According to rev-vdW-DF2, Ni substitutional at the S site of freestanding single-layer 2H-WS2 has a ground-state charge for electron chemical potential at midgap of 0.00 e.

According to dielectric-dependent range-separated hybrid r2SCAN, freestanding 2H-WSe2 (monolayer, 4% biaxial tensile strain) with one adsorbed O atom (remark: a charge is only barely stable) has a ground-state charge for electron chemical potential at midgap of 0.00 e, a maximum stable charge state of 1 e and a lowest stable charge state of -1 e.

According to dielectric-dependent range-separated hybrid r2SCAN, P substitutional at the S site of freestanding single-layer 2H-MoS2 has a ground-state charge for electron chemical potential at midgap of -1 e, a maximum stable charge state of 0.00 e and a lowest stable charge state of -1 e.

At the r2SCAN+rVV10 level, Pd substitutional at the Mo site of freestanding single-layer 2H-MoSe2 shows a ground-state charge for electron chemical potential at midgap of 0.00 e.